1. Si (Fd-3m, No. 227), Cr substituting for Si at the Lomer dislocation, Burgers vector 1/2⟨110⟩, line along ⟨110⟩, glide plane (001), core structure: 5/7 ring, one defect per 15.4 Å of line: DFT (r2SCAN) (remark: not checked against measurements; the crystal between the cell's cores is strongly sheared) 0/-1 charge-state transition energy in the bulk crystal, away from the dislocation, referenced to the bulk valence band edge 0.77 eV
2. fluorinated monoclinic ZrO2(-111), with 18.0 F per nm², reaction ZrI3* + F* → Zr vacancy + ZrFI3(g) at a top Zr atom (originally bonded to 6 F; already out on the surface, 6.4 Å from its lattice site), in a rebuilt form of the surface, 1.33 nm² cell: RPBE//r²SCAN+rVV10 (remark: not checked against measurements; the surface has many rebuilt forms, and lower ones may exist; the surface is metastable, as it has a lower form) desorption energy of the volatile etch product 0.44 eV
3. initially clean W(110) with 10.6 H atoms added per nm², recoil ejection of W from the surface, θ = 0° kick along the outward normal to W, 11.64 eV, anchored by 10 W-W and 3 W-H bonds, 1.06 Å below the highest atom, 0.85 nm² cell, 0 K, single trajectory: r²SCAN molecular dynamics perpendicular kinetic energy E⊥ of W at 161.51 fs 1.37 eV, perpendicular kinetic energy E⊥ of W at 208.18 fs 0.95 eV, perpendicular kinetic energy E⊥ of W at 261.05 fs 0.76 eV
4. amorphous indium gallium zinc oxide with an atomic ratio of In:Ga:Zn = 5:1:6, O atom (bonded to 1 In and 2 Zn at 1.92 to 2.06 Å), pristine, quenched model 5: DFT (r2SCAN) (remark: such values missed their lab check; a learned potential made the glass) ¹⁷O quadrupole coupling constant (C_Q) 4.82 MHz, quadrupole asymmetry parameter η 0.45
5. wurtzite AlN (P63mc), Al on N's site, net spin 1 μB at charge +3 and 0 μB at charge +2, in a metastable form at charge +2: DD-r²SCAN (remark: one charge is never the lowest (negative U)) (3+/2+) level relative to the valence band maximum 3.11 eV, (3+/2+) level's depth below the conduction band minimum 3.54 eV
6. reaction Al(CH3CH(CH2)CH3)Cl* → Al(CH3CH(CH2)CH3)* + Cl* on Al/Cu-terminated η2-CuAl(001) (axes b < c < a): rev-vdW-DF2 (remark: this method puts whole depositions too far uphill) reaction energy E_rxn, non-interacting separate adsorbates 0.12 eV
7. SiOC(CH3)(CHC(CH3)(O)) on Ir(100): rev-vdW-DF2 (remark: this method missed its lab check) formation energy ΔEf with respect to gaseous CH4, H2O, SiH4 and H2 1.37 eV
8. reaction Rh(acac)(cod)* → Rh(cod)* + acac* on Rh(111) precovered with 23.5 B per nm², 1.57 nm² cell, acac: acetylacetonate, cod: 1,5-cyclooctadiene: rev-vdW-DF2 (remark: this method missed its lab check on clean surfaces' barriers; the layer has a lower arrangement that the search missed; the barrier may be far too high, as the path may not begin at the reactant's lowest pose; the saddle has no imaginary mode on a rigid slab; the surface itself rearranges; the search may have missed a lower arrangement of the layer; DFT didn't follow the whole path; the saddle is mainly another motion than the bond's breaking) saddle-point energy with respect to the gaseous reactant -2.16 eV
9. bixbyite In2O3 (Ia-3), Si on In's site next to interstitial O, charge +2, C1 symmetry, local vibrational mode: the highest of 5, mainly a stretch of O-O: DFT (r2SCAN) (remark: its lab check passed, but had no case like this) Δω_harm (¹⁶O → ¹⁸O at the defect O) -28.5 1/cm, change in harmonic vibrational wavenumber when one ¹⁶O located 1.37 Å from the defect's oxygen is replaced by ¹⁸O -24.9 1/cm
10. a free-standing (001) film of 4 cation layers cut from θ (C2/m) Al2O3, indexed on a 11.8 × 2.9 × 5.6 Å cell, bare: r²SCAN+rVV10 (remark: this method missed its lab check; it may have no barrier to the lower form; only metastable) Δd_1,2/d_bulk (cation layers counted from the higher-vacuum-level face) 1.4 %, Δd_2,3/d_bulk (cation layers counted from the higher-vacuum-level face) 1.8 %, Δd_3,4/d_bulk (cation layers counted from the higher-vacuum-level face) 4.1 %
11. OH⁻ cleavage of Si-O in Si(CF3)(OH)2-OSiH3(aq), a cluster model of a low-κ film or a silane monolayer, 3 extra explicit H2O, [etchant] = 1 M, associative pathway: LC-ωPBE-D3(BJ)/SMD//B3LYP-D4 (remark: this method missed its lab check) Δ‡G at 25 °C (greatest increase from the reactants or any preceding local minimum) 49.1 kJ/mol, common logarithm of the transition-state theory (TST) rate per bond per second in 1 molar etchant at 25 °C 4.2
12. monoclinic HfO2, complex formed by an In-for-Hf substitution and a La-for-Hf substitution, charge -1, spin 1/2, about C1 symmetry, nucleus: La with 7 O at 2.24 to 2.48 Å, part of the defect, 4.42 Å from the atom with the most spin: hybrid DFT (HSE06) (remark: this charge is never the stable one; the isotropic part lacks core polarization) principal ¹³⁹La hyperfine coupling of smallest magnitude 103 MHz, lanthanum-139 principal hyperfine constant A2 (second largest in magnitude) 103 MHz, principal ¹³⁹La hyperfine coupling of largest magnitude 212 MHz
13. a single In adatom at a B step (with a triangular microfacet) of Ru(0001): transition-state theory on PBEsol (remark: the same calculation in r2SCAN+rVV10 missed its lab check on barriers) ledge-diffusion hop rate per path along the step bottom at 25 °C 5.1e+06 s⁻¹, ledge-diffusion hop rate per path along the step bottom at 100 °C 6.6e+07 s⁻¹, ledge-diffusion hop rate per path along the step bottom at 250 °C 1.2e+09 s⁻¹, ledge-diffusion hop rate per path along the step bottom at 400 °C 6.1e+09 s⁻¹
14. HfCp(NMe2)3 adsorbed on bare Cu (100), adsorbed as the whole molecule, 0.99 per square nanometre: vdW-DF2 (remark: the same calculation in r2SCAN+rVV10 missed its lab check) adsorption energy, defined as E(adsorbate/surface) − E(surface) − E(free adsorbate) -0.74 eV
15. monoclinic ZrO2, complex formed by a Hf-for-Zr substitution and the O self-interstitial, charge +1, spin 1/2, about C1 symmetry, nucleus: Zr with 8 O at 2.10 to 2.30 Å, 2.19 Å from the atom with the most spin: r²SCAN on HSE06 geometries (remark: this charge is never the stable one; the sign means little, as η is near 1) ⁹¹Zr quadrupole coupling constant CQ 32.9 MHz
16. hexagonal La2O3(0001) hydroxylated to 10.0 OH/nm², reaction O-H* + LaCp3 → O-La(C5H5)2* + CpH (first ligand exchange), cell cross-section 1.20 nm² parallel to the surface: ωB97M-V//r²SCAN+rVV10 (remark: r2SCAN+rVV10 missed its lab check on barriers; a barrierless path may exist; a higher saddle may lie on the way) activation energy with respect to the adsorbed reactant 0.96 eV, relative energy of the transition state (zero = separated reactants) -1.21 eV, energy barrier of the reverse surface reaction, from adsorbed products 0.36 eV, overall kinetic barrier for reaction and desorption (largest cumulative climb between any state and a later one) 1.31 eV
17. amorphous In-Ga-Zn oxide (In:Ga:Zn = 1:2:1), In atom (bonded to 5 O; 3.28 Å from the defect) at an O vacancy (charge 0; the missing O was bonded to 1 In and 2 Ga; nearest metals Ga at 1.4 Å, Ga at 1.5 Å, In at 3.3 Å, In at 3.4 Å and Ga at 3.5 Å): HSE06 on r²SCAN geometries (remark: such values missed their lab check, which had only other elements; a learned potential made the glass; includes a lasting rearrangement of the glass) C_Q (e²qQ/h) of ¹¹⁵In 251 MHz
18. diamond (C), Cu in an interstitial position, defect charge -2, spin moment 1 μB, 1×10²⁰ defects per cm³, phonon-electron scattering not included: HSE06 (partly with r²SCAN force constants) + T-matrix and Boltzmann transport (remark: the same calculation in r2SCAN missed its lab check on dopants that give free carriers; leaves out scattering by the defect's spin or reorientation; from a small supercell, whose images affect the defect strongly) κ_lat at 300 K with defect-induced IFC changes alone (defect mass set to zero) 596 W/m-K
19. Ga(CH3)2F + HF → Ga(CH3)F2 + CH4 (gas-phase protonolysis): ωB97X-D3(BJ) ΔS of reaction at 1 bar and 298 K -11.4 J/(mol K), ΔZPE_rxn 5.5 kJ/mol
20. subsurface interstitial F under the Si/Ti-terminated TiSi(210) surface, axes b < c < a, the most weakly bound atom of an adsorbed layer of 10.3 F atoms/nm² (10 per cell), with the others left on the surface, most stable site 2.15 to 4.3 Å deep: RPBE on rescaled rev-vdW-DF2 geometries (remark: the same calculation in rev-vdW-DF2 missed its lab check on pure metals; reference state: metastable, as a structure with a displaced host atom lies lower) energy relative to the F adatom 2.47 eV
21. SiO2 (α-cristobalite) (101) with 2.4 (CH3)3SiO– and 2.4 OH per nm², recoil ejection of OH from the surface, one run with OH recoiling as a unit at an initial 7.402 eV along the outward normal, bound to the surface by 1 O–Si bond, its O starting 4.38 Å below the uppermost atom, 1.63 nm² supercell at 0 K: r²SCAN molecular dynamics rise in potential energy 6.15 fs into the simulation 1.83 eV, rise in potential energy 13.6 fs into the simulation 3.80 eV, rise in potential energy 22.52 fs into the simulation 5.05 eV, rise in potential energy 34.52 fs into the simulation 5.64 eV, rise in potential energy 49.52 fs into the simulation 6.05 eV, rise in potential energy 67.52 fs into the simulation 6.35 eV
22. ZrSiO4 (I4_1/amd, No. 141), complex formed by a La-for-Zr substitution and a N-for-O substitution, charge 0, spin 1, about Cs symmetry, nucleus: La with 7 O at 2.30 to 2.47 Å and 1 N at 2.67 Å, part of the defect, 2.67 Å from the atom with the most spin: hybrid DFT (HSE06) (remark: the ground state is unsure; the isotropic part lacks core polarization) ¹³⁹La isotropic hyperfine coupling constant 15.2 MHz, anisotropic ¹³⁹La hyperfine coupling constant b (A∥ = a + 2b) 18.0 MHz
23. CH3N(CH3)CH2CH2NCH adsorbed on Al-terminated Ni2Al3(10-11): optB88-vdW//rev-vdW-DF2 (remark: the same calculation in rev-vdW-DF2 missed its lab check) formation energy referenced to gas-phase CH4, NH3 and H2 3.06 eV
24. tetragonal rutile SnO2, Ca-for-Sn substitution, charge 0, spin 1, about C2v symmetry, nucleus: Sn with 6 O at 1.96 to 2.14 Å, 2.14 Å from the atom with the most spin, mean of 2 alike: PBEsol on HSE06 geometries (remark: the isotropic part lacks core polarization) Fermi contact term of the ¹¹⁹Sn hyperfine interaction 84.2 MHz, axial component b of the tin-119 hyperfine tensor (A∥ = A_iso + 2b) 2.00 MHz